Compound; Symmetry; Theory; rms vibrational amplitude of copper along a single axis at T = 298 K [Å]; rms vibrational amplitude of cadmium along a single axis at T = 298 K [Å]; rms vibrational amplitude of silicon along a single axis at T = 298 K [Å]; rms vibrational amplitude of tellurium along a single axis at T = 298 K [Å]; rms vibrational amplitude of selenium along a single axis at T = 298 K [Å]
Cu2CdSiTe2Se2; Fmm2; r2SCAN+rVV10; 0.139; 0.138; 0.099; 0.109; 0.109